{"formula": "layer of N(ads) on Si-terminated hex-MoSi2(10-11)", "case": "in-plane cell area 1.07 nm²", "xc": "optB88-vdW//rev-vdW-DF2", "remark": "not checked against measurements; the surface itself rearranges; lies above a mixture of thinner and denser layers in rev-vdW-DF2", "average formation energy per adsorbate with respect to N2 gas, 5.6 adsorbates/nm² [eV]": -0.72, "average formation energy per adsorbate with respect to N2 gas, 7.5 adsorbates/nm² [eV]": -0.81, "average formation energy per adsorbate with respect to N2 gas, 9.4 adsorbates/nm² [eV]": -0.97, "average formation energy per adsorbate with respect to N2 gas, 11.2 adsorbates/nm² [eV]": -1.01, "average formation energy per adsorbate with respect to N2 gas, 13.1 adsorbates/nm² [eV]": -1.05}
{"formula": "CN-covered Co/Si-terminated CoSi(100)", "case": "in-plane cell area 1.17 nm²", "xc": "RPBE//rev-vdW-DF2", "remark": "not checked against measurements; the surface itself rearranges; at best metastable in rev-vdW-DF2; lies above a mixture of thinner and denser layers in rev-vdW-DF2", "mean formation energy per adsorbate at 10.2 per nm², referenced to CH4(g), NH3(g) and H2(g) [eV]": 3.46}
{"formula": "Al-terminated RuAl(100) with an adlayer of F atoms", "case": "in-plane cell area 1.07 nm²", "xc": "rev-vdW-DF2", "remark": "not checked against measurements; the surface itself rearranges; may be far too high, as forms that rebuild the surface were set aside", "average formation energy per adsorbate with respect to F2 gas, 20.5 adsorbates/nm² [eV]": -3.89, "average formation energy per adsorbate with respect to F2 gas, 21.4 adsorbates/nm² [eV]": -3.81, "average formation energy per adsorbate with respect to F2 gas, 22.3 adsorbates/nm² [eV]": -3.71}
{"formula": "an adlayer of acac on Ru(10-11)", "case": "0.93 nm² cell, acac: acetylacetonate", "xc": "rev-vdW-DF2", "remark": "not checked against measurements", "mean formation energy per adsorbate at 1.1 per nm², referenced to CH4(g), H2O(g) and H2(g) [eV]": 2.97, "mean formation energy per adsorbate at 2.2 per nm², referenced to CH4(g), H2O(g) and H2(g) [eV]": 3.24, "mean formation energy per adsorbate at 3.2 per nm², referenced to CH4(g), H2O(g) and H2(g) [eV]": 3.73, "mean formation energy per adsorbate at 4.3 per nm², referenced to CH4(g), H2O(g) and H2(g) [eV]": 4.39}
{"formula": "an adlayer of Me-amd on Si-terminated NiSi2(111)", "case": "1.15 nm² cell, Me-amd: N,N'-dimethylacetamidinate", "xc": "RPBE//rev-vdW-DF2", "remark": "not checked against measurements", "mean formation energy per adsorbate at 0.9 per nm², referenced to CH4(g), NH3(g) and H2(g) [eV]": 4.90, "mean formation energy per adsorbate at 1.7 per nm², referenced to CH4(g), NH3(g) and H2(g) [eV]": 5.12, "mean formation energy per adsorbate at 2.6 per nm², referenced to CH4(g), NH3(g) and H2(g) [eV]": 5.43, "mean formation energy per adsorbate at 3.5 per nm², referenced to CH4(g), NH3(g) and H2(g) [eV]": 5.89, "mean formation energy per adsorbate at 4.3 per nm², referenced to CH4(g), NH3(g) and H2(g) [eV]": 6.53}
{"formula": "Me-amd adlayer on Ni(111)", "case": "0.85 nm² cell, Me-amd: N,N'-dimethylacetamidinate", "xc": "optB88-vdW//rev-vdW-DF2", "remark": "not checked against measurements", "mean formation energy per adsorbate at 1.2 per nm², referenced to CH4(g), NH3(g) and H2(g) [eV]": 3.05, "mean formation energy per adsorbate at 2.4 per nm², referenced to CH4(g), NH3(g) and H2(g) [eV]": 3.10, "mean formation energy per adsorbate at 3.5 per nm², referenced to CH4(g), NH3(g) and H2(g) [eV]": 3.37}
{"formula": "CN adlayer on the Si-terminated TiSi(210) surface (b < c < a)", "case": "in-plane cell area 0.97 nm²", "xc": "rev-vdW-DF2", "remark": "not checked against measurements; the surface itself rearranges; at best metastable in rev-vdW-DF2", "mean formation energy per adsorbate at 11.3 per nm², referenced to CH4(g), NH3(g) and H2(g) [eV]": 2.91}
{"formula": "C2H5 adsorbed on Rh(111)", "case": "in-plane cell area 1.01 nm²", "xc": "RPBE//rev-vdW-DF2", "average formation energy per adsorbate with respect to CH4 and H2 gases, 1.0 adsorbates/nm² [eV]": 1.75, "average formation energy per adsorbate with respect to CH4 and H2 gases, 2.0 adsorbates/nm² [eV]": 1.76, "average formation energy per adsorbate with respect to CH4 and H2 gases, 3.0 adsorbates/nm² [eV]": 1.77, "average formation energy per adsorbate with respect to CH4 and H2 gases, 4.0 adsorbates/nm² [eV]": 1.77, "average formation energy per adsorbate with respect to CH4 and H2 gases, 5.0 adsorbates/nm² [eV]": 1.92, "average formation energy per adsorbate with respect to CH4 and H2 gases, 6.0 adsorbates/nm² [eV]": 2.09}